Compound & System & Theory & Remark & Initial-state ⟨E$_B$(defect) − E$_B$(no defect)⟩ for the O 1s level of the same atoms [eV] \\
\hline
amorphous InGaZnO$_4$ with a low mass density of 5.53 g cm⁻³ & 12 O atoms (those within 4 Å of the defect) at interstitial H (charge -1; as H on metal; nearest metals In at 1.9 Å, In at 2.3 Å, Ga at 3.2 Å, In at 3.2 Å and In at 3.3 Å) & r²SCAN & not checked against measurements; a learned potential made the glass; usually not the lowest form at this charge; without the cell's charged background, about 0.2 eV higher per unit of positive charge & -0.11 \\